According to PBEsol ΔSCF on r2SCAN+rVV10 geometries, a surface Ga atom (bonded to 5 O; 1.7 Å below the adsorbate-free surface's top heavy atom) beside reacted AlMe2Cl (split into CH3AlCl (on Ga and O) and CH3 (on Ga)) on pristine (010) facet of β-phase Ga₂O₃ (areal coverage of 0.73 per square nanometer) (remark: its lab check passed, but had no case like this; the surface is metastable, as it has a lower form; its calibration, in a metal, may not carry over; other products may be lower) has a Ga 2p3/2 binding energy (referenced to the vacuum level of the adsorbate-free surface, calibrated to one measured line) of 1123.34 eV.